* YSeF (space group Cmcm): r2SCAN magnetization M 0.0 μB/atom
* Nb2W3Mo2 (space group I4/mmm): r2SCAN magnetization M 0.0 μB/atom
* Ho6NiBi2 (space group P-62m): r2SCAN (remark: 4f moments left out) magnetization M 0.4 μB/atom
* Mg8Hg3PdS12 (space group P1): r2SCAN magnetization M 0.0 μB/atom
* YMn4Al8 (space group I4/mmm): r2SCAN magnetization M 0.0 μB/atom
* LiYGe (space group P-62m): r2SCAN+rVV10 magnetization M 0.0 μB/atom
* Pb3SnTe4 (space group Pm-3m): HSEsol magnetization M 0.0 μB/atom
* Ba3Sr4O7 (space group Immm): r2SCAN magnetization M 0.0 μB/atom
* Ag2ZnSiSeS3 (space group Cm): r2SCAN magnetization M 0.0 μB/atom
* Ca9Si5 (space group P63/m): r2SCAN magnetization M 0.0 μB/atom
* LaPdIn2 (space group Cmcm): LDA magnetization M 0.0 μB/atom
* Ca5Al2Si3O14 (space group C2/c): r2SCAN magnetization M 0.0 μB/atom
* SrMgGe (space group Pnma): r2SCAN magnetization M 0.0 μB/atom
* MgV2O6 (space group C2/m): HSE06 magnetization M 0.0 μB/atom
* rocksalt VH: r2SCAN magnetization M 0.1 μB/atom
* Mg2HfTa3N6 (space group P63/mcm): r2SCAN magnetization M 0.0 μB/atom
* Pt7Sn8OsS8 (space group P1): r2SCAN magnetization M 0.0 μB/atom
* ordered Ti2Ga0.5Al0.5N (space group P-6m2): HSE06 magnetization M 0.0 μB/atom
* InSiTe3 (space group R-3): r2SCAN+rVV10 magnetization M 0.0 μB/atom
* TaFePt6 (space group P4/mmm): r2SCAN magnetization M 0.5 μB/atom
* Sc8As4S3 (space group C2/m): PBEsol magnetization M 0.0 μB/atom
* ZrIn31Sb32 (space group P-43m): r2SCAN+rVV10 (remark: the magnetic order is undecided) magnetization M 0.0 μB/atom
* Cu15Al4Sn (space group P4/mmm): r2SCAN magnetization M 0.0 μB/atom
* AgMg2GaTe4 (space group I-42m): r2SCAN magnetization M 0.0 μB/atom
* Cs2HgTe (space group Fm-3m): r2SCAN+rVV10 magnetization M 0.0 μB/atom
* Ba4Cu2O7 (space group Cmmm): r2SCAN magnetization M 0.0 μB/atom
* RbZnAs (space group P-6m2): r2SCAN+rVV10 magnetization M 0.0 μB/atom
* BaSn2O3 (space group C2/c): HSE06+D3 magnetization M 0.0 μB/atom
* PbLa2Te4 (space group I-42d): r2SCAN magnetization M 0.0 μB/atom
* ZrCuP2 (space group P4/nmm): r2SCAN magnetization M 0.0 μB/atom
* PdTe2 (space group P-3m1): r2SCAN magnetization M 0.0 μB/atom
* K5CuAs2 (space group P63/mmc): r2SCAN+rVV10 magnetization M 0.0 μB/atom